Simulation summary

Within HISS, one added water molecule (whole or as two hydroxyls) in amorphous In-Ga oxide (In:Ga = 3:1) (at a site beside a void where it rests at charge 0 as two hydroxyls, with O bonded to In at 2.08 Å, In at 2.18 Å, and O bonded to Ga at 2.02 Å, In at 2.11 Å) (remark: a learned potential made the glass; not checked against measurements, and a related check on crystals missed; one site in one model) is found to have a dissociation energy ΔE_diss (intact molecule → two hydroxyls) of -0.37 eV.

Within r2SCAN, Rh3Ga5 in P-1, triclinic (r2SCAN structure, axes a < b < c) is found to have a ⟨vF⟩ of 3.35 ×10⁵ m/s.

Within r2SCAN+rVV10, the reaction Si-H + CH3OH → Si-OCH3 + H2 of one molecule with one Si-H bond in hydrogenated amorphous SiCN with 39 atomic percent hydrogen (simulated as Si36N22C28H54) (lowest found in a search over such bonds) (remark: barely checked against measurements; the glass is a bond-switching model; probably about 0.2 eV too low, to judge by coupled cluster on molecules) is found to have a reaction barrier measured from the free molecule and the empty glass of 0.87 eV.

Within r2SCAN+rVV10, the etch step CF3I(g) → CF3 (on 1 O and 2 Sr) + I (on 2 Sr) (CF3I breaking its C-I bond) on pristine SrO-terminated (001) facet of SrTiO3 in its tetragonal phase (1.21 nm² cell) is found to have a zero-point energy contribution to the activation energy from the adsorbed state of -0.04 eV, a ΔZPE‡ (separated reactants → TS) of -0.04 eV, a ZPVE correction to the adsorption energy before reaction of 0 eV and a ZPE(product) − ZPE(separated reactants) of 0.06 eV.

Within r2SCAN+rVV10, a single molybdenum adatom on molybdenum (110) with copper on a quarter of the top-layer lattice sites (remark: the added element's arrangement is assumed) is found to have an adatom–Mo bond length (shortest) at the most stable site of 2.33 Å, a height above the topmost atom of the clean surface at the most stable adsorption site of 1.79 Å, a Bader charge at the lowest-energy site of -0.06 e and a size of the adatom's Hirshfeld spin moment at its lowest-energy binding site of 0.00 μ_B.

Within RPBE on rescaled PBEsol geometries, the step running along the [1-10] direction on the (110) facet of tantalum in Im-3m, cubic (unreconstructed, one layer high) (remark: not checked against measurements; not resolved from the numerical error) is found to have a prefactor A of the repulsive energy per unit length A/w² between steps a distance w apart of 58 meV Å.

Within r2SCAN, the 11 non-hydroxyl O atoms (those within 4 Å of the defect) at interstitial H (charge +1; as a hydroxyl; nearest metals Ga at 2.4 Å, Ga at 2.4 Å, Zn at 2.4 Å, Ga at 2.7 Å and Zn at 2.8 Å) in amorphous In-Ga-Zn-O (In:Ga:Zn = 1:2:1) (remark: not checked against measurements; a learned potential made the glass; without the cell's charged background, about 0.2 eV higher per unit of positive charge) is found to have an average defect-induced change in the initial-state O 1s binding energy of the same atoms of 0.10 eV.

Within r2SCAN+rVV10, MoO2Cl2 adsorbed on a full inhibitor layer of acetylacetone (enol) (bound by Hacac + OH* → C5H7O2* + H2O; 3.0 per nm²), less one molecule per cell, on hydroxylated monoclinic ZrO2(-111), with 4.5 bridging OH per nm² (1.33 nm² cell) (remark: the reference layer relaxed to a lower form) is found to have a closest approach of the molecule's Cl to any surface Zr atom of 3.03 Å, a nearest-neighbour distance from the molecule's Mo to inhibitor O of 2.51 Å, a closest approach of the molecule's Mo to any surface O atom of 2.20 Å, a Δz of the precursor's Mo from the undisturbed layer's top heavy atom, positive above it of -1.4 Å and a net Bader charge of the adsorbed molecule of -0.13 e.

A surface Ni atom (bonded to 5 Si, and to Al of the adsorbate; 0.1 Å below the adsorbate-free surface's top heavy atom) beside intact adsorbed AlMe2Cl on bare NiSi(010), in the setting Pnma, whose b is the shortest axis (coverage 0.89 per nm²) was studied in r2SCAN ΔSCF on r2SCAN+rVV10 geometries (remark: its lab check passed, but had no case like this; the thin slab distorts; the surface is metastable, as it has a lower form; its calibration, in a metal, may not carry over; at best metastable, as a reacted form is lower), where its binding energy of the Ni 2p3/2 photoemission line (zero at the Fermi level, calibrated using one measured line) equals 853.38 eV.

Within r2SCAN, an O atom (bonded to 3 In; 3.74 Å from the defect) at interstitial H (charge -1; as a hydroxyl; nearest metals Zn at 2.3 Å, In at 2.5 Å, In at 2.6 Å, In at 3.0 Å and Ga at 3.5 Å) in a-InGaZnO4 at a low density of 5.53 g/cm³ (remark: not checked against measurements; a learned potential made the glass; metals trap two of the electrons, and in HSE06 such forms are almost never as stable as charge +1; includes a lasting rearrangement of the glass; without the cell's charged background, about 0.2 eV higher per unit of positive charge; with the core hole its sign may differ) is found to have an initial-state ΔBE(O 1s) vs. the O mean in the defect-free film of -0.87 eV and an O 1s BE shift (initial state only, same atom, defective minus pristine) of -0.35 eV.

Within LDA, the polar Pca2₁ phase of ZrO2 with 12.5 cat.% Bi and compensating vacancies on 3.12% of O sites (stress-free, one quasi-random Zr28Bi4O62 cell, single domain, axis 1 the long one and 3 along the polarization as counted from fluorite) (remark: not checked against measurements) is found to have a piezoelectric coefficient e33 of -1.76 C m⁻², a piezoelectric coefficient e31 of -1.16 C m⁻², a piezoelectric coefficient e32 of -1.78 C m⁻², a piezoelectric coefficient e15 of -0.25 C m⁻² and a piezoelectric coefficient e24 of 0.77 C m⁻².

Sn adatom on free-standing O-doped 1H-WS2 monolayer (one upper-face S replaced by O) (where it lands from above, in a periodic sheet of 81 atoms) was studied in r2SCAN+rVV10, where its top filled electronic level, measured from the vacuum level on the side where the atom sits equals -4.31 eV and its energy of the lowest unoccupied state referenced to the atom-side vacuum level equals -3.97 eV.

Within rev-vdW-DF2//r2SCAN+rVV10, the reaction O-H* + Ru(EtCp)(dmpd) → O-Ru(EtCp)* + Hdmpd (Ru(EtCp)(dmpd) = (2,4-dimethylpentadienyl)(ethylcyclopentadienyl)ruthenium) on Cu2O(100) with 5.6×10¹⁴ cm⁻² bridging OH (copper native oxide model) (1.43 nm² cell) (remark: r2SCAN+rVV10 missed its lab check on barriers; crowded by its periodic images; the saddle may be that of another motion) is found to have an activation barrier from the adsorbed state of 1.24 eV.

Within r2SCAN, the polar Pca2₁ phase of Hf0.5Zr0.5O2 with 6.25 cat.% Mg and compensating vacancies on 3.12% of O sites ((001) film at -2% biaxial strain, one quasi-random Hf15Zr15Mg2O62 cell, single domain, axis 1 the long one and 3 along the polarization as counted from fluorite) (remark: not checked against measurements) is found to have a piezoelectric coefficient e33 of 0.17 C m⁻², a piezoelectric coefficient e31 of 0.33 C m⁻², a piezoelectric coefficient e32 of -1.20 C m⁻², a piezoelectric coefficient e15 of 0.27 C m⁻² and a piezoelectric coefficient e24 of 0.96 C m⁻².

Bi(OtBu)3 adsorbed on hydroxylated α-Al2O3(0001), with 15.3 bridging OH per nm² (coverage 0.73 per nm², intact) was studied in r2SCAN+rVV10, where its surface distortion energy equals 0.37 eV, its deformation energy of the adsorbate equals 0.28 eV, its interaction term of the adsorption energy, with adsorbate and surface in their deformed geometries equals -2.36 eV and its change in nonlocal dispersion energy on adsorption equals -0.85 eV.

interstitial O in amorphous In-Zn oxide (In:Zn = 1:3) (at a site where it rests at charge 0 as a peroxide ion, with O bonded to Zn at 2.12 Å, In at 2.16 Å, and O bonded to Zn at 1.99 Å, Zn at 2.04 Å, Zn at 2.13 Å) was studied in HISS (remark: a learned potential made the glass; not checked against measurements, and a related check on crystals missed; one site in one model), where its transition level (0/2−) below Ec equals 1.01 eV and its transition level (0/2−) above Ev equals 1.95 eV.

W in place of one Ti atom 4.2 Å below the TiN(100) surface was studied in rev-vdW-DF2, where its Δz of W from the topmost clean-surface atoms (positive outward) equals -4.20 Å, its Δr(W) relative to the lattice site equals 0.04 Å, its minimum W–N interatomic distance equals 2.13 Å, its net Bader charge of W equals 1.65 e and its Δr_max (host atoms) equals 0.07 Å.

the gas-phase protolysis ZnCl2 + HN(CH3)2 → Zn(N(CH3)2)Cl + HCl was studied in collision-limit rate theory on r2SCAN-D4//ωB97X-D3(BJ) (remark: the same calculation in ωB97M-V missed its lab check on rates; no saddle was found, and the real rate may be far lower), where its upper bound on log10(k∞/cm³ molecule⁻¹ s⁻¹) at 100 °C equals -25.0, its upper bound on log10(k∞/cm³ molecule⁻¹ s⁻¹) at 200 °C equals -21.7, its upper bound on log10(k∞/cm³ molecule⁻¹ s⁻¹) at 300 °C equals -19.6 and its upper bound on log10(k∞/cm³ molecule⁻¹ s⁻¹) at 400 °C equals -18.0.

an isolated pair of neutral Hf and Au atoms (lowest electronic state found) was studied in scalar-relativistic r2SCAN, where its HOMO level at 1 Å separation equals -4.38 eV, its HOMO level at 1.1 Å separation equals -4.54 eV, its HOMO level at 1.2 Å separation equals -4.71 eV, its HOMO level at 1.3 Å separation equals -4.74 eV, its HOMO level at 1.4 Å separation equals -3.89 eV and its HOMO level at 1.5 Å separation equals -3.62 eV.

the gas-phase ion-pair formation e⁻ + Ta(NtBu)Cl → TaCl⁻ + NtBu⁺ (rearranged) + e⁻ was studied in PBE0-D3(BJ)//ωB97X-D3(BJ) (remark: not checked against measurements; includes a large, rough spin-orbit shift), where its thermodynamic energy threshold E_thr at 0 K equals 10.67 eV.

Within r2SCAN+rVV10, W-site Ru in free-standing 2H-WSe2 single layer (remark: a lower bound, as the guest's own compounds aren't counted; not checked against measurements) is found to have a neutral defect formation energy under W-rich conditions, with μ_Ru referenced to hcp Ru of 2.01 eV and a neutral defect formation energy under Se-rich conditions, with μ_Ru referenced to hcp Ru of 0.39 eV.

Within PBEsol ΔSCF on r2SCAN+rVV10 geometries, an F atom (in F3S; bonded to S; F-S 1.69 Å) of reacted SF4 (split into F3S (on Ru) and F (on Ru)) on clean Ru(0001) (coverage 0.99 per nm²) (remark: its lab check passed, but had no case like this; other products may be lower) is found to have a binding energy of the F 1s photoemission line (zero at the Fermi level, calibrated using one measured line) of 683.72 eV.

A free-standing 0.7 nm thick (001) film of Ni2Si in Pnma (12 atomic layers, both faces Ni-terminated and cut 0.64 Å above the next Si layer, 300 K, current along [010]) was studied in r2SCAN (remark: not checked against measurements), where its conductance per unit width in the ballistic limit equals 5.46 G₀/nm, its ballistic Landauer conductance per cross-sectional area G/A equals 0.604 ×10¹⁵ S/m², its specific ballistic conductance (G/A) divided by its bulk value equals 0.928 and its ratio of electrical conductivity to that of the bulk for a common constant relaxation time equals 0.901.

Within r2SCAN, a vacancy of As next to interstitial H in zinc-blende AlAs in F-43m (charge -2, Cs symmetry, local vibrational mode: the highest of 4, mainly a stretch of Al-H) (remark: rough, as the stretch pulls hard on its neighbours) is found to have a H→D isotope shift of the defect's harmonic vibrational frequency of -531.9 cm⁻¹ and a ratio of harmonic wavenumbers before and after replacing the H atom in the defect with deuterium of 1.401.